Simulation summary

Within r2SCAN+rVV10, a top Sr atom (originally bonded to 7 F) carrying 1 en (en = ethylenediamine) on SrF₂(111) surface (in-plane supercell area: 1.29 nm2) is found to have a Bader charge of the Sr atom of 1.72 e, a total Bader charge of the ligands of 0.02 e, an outward displacement of the Sr atom of 0.09 Å, a length of the Sr atom's shortest bond to the surface of 2.50 Å and a number of the Sr atom's remaining bonds to the surface of 7.
Within DFT-r2SCAN, a strontium dopant on an indium site in bixbyite In₂O₃ (Ia-3, #206) (8a site, CN = 6 (O), d_avg = 2.18 Å) is found to have a Bader charge of the Sr atom (defect charge +1) of 1.61 e and a Bader charge of the Sr atom (defect charge -1) of 1.59 e.